First-principles data

compound & space group & case & method & remark & result \\
\hline
Ga3AlN3As & Pm & - & r2SCAN-L & - & formation energy per atom -0.48 eV atom⁻¹ \\
Ca$_{2}$La$_{2}$Ag$_{2}$SeS$_{5}$ & #8 & - & DFT (r2SCAN) & - & mean first-shell distance ⟨R⟩ for the Ca site 3.024 Å \\
TaPd & #123 & - & hybrid DFT (HSE06) & - & cell volume per atom 16.0 Å³/atom \\
LaYSbBi & #8 & - & hybrid DFT (HSE06) & - & cell volume per atom 33.0 Å³/atom \\
PdNiGe & P4/nmm & - & r2SCAN+rVV10 & - & cell volume per atom 13.3 Å³/atom \\
HfSnO$_{4}$ & #88 & - & optB86b-vdW & - & cell volume per atom 11.3 Å³/atom \\
TlLaTe$_{2}$ & #160 & - & PET-MAD-S 1.6 (machine-learned potential) & - & incompressibility 26 GPa \\
Ga5NPAs3 & Cm & - & mBEEF & doubtful: the cell isn't fully relaxed & theoretical electronic band gap 0.21 eV \\
Mg2YSi2 & P4/mmm & - & DFT-PBEsol & without LO-TO splitting & top zone-centre optical mode 482 1/cm \\
Zr$_{2}$CoSi$_{2}$ & #12 & uniaxially strained by -3% along [100] & DFT-PBEsol & - & density of electronic states g(E) within roughly 0.2 eV on either side of the Fermi level 0.644 states/eV per atom; strain energy per atom 9.352 meV atom⁻¹; applied uniaxial stress (σ > 0 for tension) -6.485 GPa \\
ZrIr2Li & P4/mmm & - & vdW-DF2 & doubtful & average Fermi velocity 4.108 10⁵ m/s \\
AgSnSb$_{2}$ & #65 & - & DFT (LDA) & without LO-TO splitting & top zone-centre optical mode 159 1/cm \\
YMg$_{5}$ & #191 & - & TM & - & density of electronic states g(E) within roughly 0.2 eV on either side of the Fermi level 0.554 states/eV per atom \\
Zn$_{2}$Cd$_{2}$SSe$_{2}$Te & #1 & - & PET-OMat-S (machine-learned potential) & - & incompressibility 48 GPa \\
TiMoCu & #129 & ε$_{biax}$ = +1.5% in the (100) plane, all other strains zero & AM05 & - & density of electronic states g(E) within roughly 0.2 eV on either side of the Fermi level 0.555 states/eV per atom \\
Ag2ScF5 & Immm & - & hybrid DFT (HSE06) & - & theoretical electronic band gap 3.51 eV \\